Task: estimate the r2SCAN molecular dynamics result for the recoil ejection of C from the surface of 4H-polytype SiC(0001) with a full layer of H, one on each top Si atom (kick along the outward normal to the C atom, which has 4 C-Si bonds to the surface and lies 2.10 Å below the highest atom, 0.98 nm² cell at 0 K, one trajectory after a recoil of 19.71 eV).
Answer: peak retarding force on the recoiling carbon atom 8.22 eV/Å, height gained by the carbon atom at the force maximum 1.78 angstrom, angle between the flight direction and the surface normal as the C comes clear 5 degrees, lateral KE of the ejected C as it comes clear 0.01 eV, slab kinetic energy as the C atom clears the surface 2.46 eV and maximum displacement magnitude among slab atoms when the C recoil has just cleared the surface 1.34 angstrom